We ran DFT (r2SCAN) on an ordered alloy with oxygen at a site fraction x = 1/8 on the nitrogen sublattice of AlN (aluminum nitride) (space group P63mc, #186) (wurtzite structure, neutral Al8N7O cell of symmetry Cm, in shear on (10-10) along [-12-10], other stresses relaxed) (remark: the cell distorts with no load, and only one orientation of that was followed) and found that its distance between the Al-N neighbours that the load stretches most (at 17.5% shear strain) is 1.998 Å, its distance between the Al-N neighbours that the load stretches most (at 21% shear strain) is 2.010 Å, its distance between the Al-N neighbours that the load stretches most (at 22.6% shear strain) is 2.011 Å and its distance between the Al-N neighbours that the load stretches most (at 24.5% shear strain) is 2.009 Å.